Computed values

Formula, Symmetry, System, Functional, Remark, Result
LaYCu2O4, C2/m, -, SevenNet-0 (machine-learned potential), -, average volume per atom 17.0 Å3/atom
NbIr3, Pm-3m, -, GGA-PBEsol, -, "near-Fermi-level density of states (DOS, window half-width ≈ 0.2 eV) 0.389 states/eV per atom; average vF 6.127 10⁵ m/s; modulus of rigidity (Hill average) 221.8 GPa; Young's modulus (Voigt–Reuss–Hill average) 548.2 GPa; stiffness matrix element C11 566.6 GPa; stiffness matrix element C12 235.6 GPa"
Nb2Cu, P4/mmm, in the unit cell of Ga2Cu, PET-OMat-S (machine-learned potential), -, stiffness matrix element C44 51.89 GPa; Poisson's ratio νH in the Hill approximation 0.413; vL (polycrystal) 5.564 km/s; transverse wave speed cT in a polycrystalline solid 2.146 km/s; elastic Debye temperature θD 281.5 K
HfZrTiN3, P3m1, "uniaxially strained by +2% along [0001], zero transverse strain", DFT-LDA, -, "near-Fermi-level density of states (DOS, window half-width ≈ 0.2 eV) 0.343 states/eV per atom"
HfMoAs2O2, C2/m, -, GGA-PBEsol, -, average volume per atom 15.9 Å3/atom
Zn2SeTe, P3m1, "under biaxial strain of +1.5% in the (11-20) plane, other dimensions fixed", DFT-LDA, without LO-TO splitting, ω_max(Γ) 210 1/cm
magnesium metastannate, R32, 5 GPa, PBE+D3(BJ), -, average volume per atom 11.3 Å3/atom
titanium orthosilicate, Cmmm, +2% isotropic strain within the (001) plane, HSE, -, calculated energy band gap 2.62 eV
NaLi2Sc3N3Cl3, Cm, -1.2% biaxial strain in the (010) plane, r2SCAN+rVV10, -, ΔE vs. the undeformed cell 2.003 meV atom⁻¹; direction-averaged in-plane stress σip (positive for tension) -1.855 GPa
Zr2TiPtSi4, Pm, +2% biaxial strain in the (100) plane, CHGNet 0.3.0 (machine-learned potential), -, ΔE vs. the undeformed cell 3.629 meV atom⁻¹; direction-averaged in-plane stress σip (positive for tension) 1.785 GPa
SrLaCuO4, Cmmm, -0.8% isotropic strain within the (001) plane, PET-OMAD-S (machine-learned potential), -, ΔE vs. the undeformed cell 1.085 meV atom⁻¹; direction-averaged in-plane stress σip (positive for tension) -1.650 GPa
rock-salt NaBr, Fm-3m, "+4.5% biaxial strain in the (001) plane, other dimensions held", GGA-PBEsol, -, average nearest-neighbor distance 2.967 Å; shortest Na nearest-neighbour distance 2.967 Å; d_max from Na to its first coordination shell 3.101 Å